Calculated properties

With HSE06 on r2SCAN geometries, we obtain for an O atom (bonded to 1 In and 2 Ga; 3.45 Å from the defect) at interstitial H (charge +1; as a hydroxyl; nearest metals Ga at 2.3 Å, Ga at 2.3 Å, Zn at 2.4 Å, Zn at 2.5 Å and In at 2.6 Å) in amorphous In-Ga-Zn-O (In:Ga:Zn = 2:2:1) (remark: such values missed their lab check; a learned potential made the glass; includes a lasting rearrangement of the glass) a ¹⁷O NMR quadrupolar coupling parameter C_Q of 5.95 MHz.